Computed values

N12 run on Hf2ZrN (Cmmm) finished: N(E) within ~0.2 eV of EF = 0.463 states/eV per atom, Fermi-surface average of vF = 3.830 10⁵ m/s
rVV10 run on Hf3Te2 (I4/mmm) finished: N(E) within ~0.2 eV of EF = 0.564 states/eV per atom
MGGAC run on HfTa2Nb2C5(100) surface (C2/m, No. 12), 10.6 Å film finished: N(E) within ~0.2 eV of EF = 0.342 states/eV per atom
DFT (LDA) run on Au2GeSb (R-3m) finished: N(E) within ~0.2 eV of EF = 0.422 states/eV per atom, Fermi-surface average of vF = 10.27 10⁵ m/s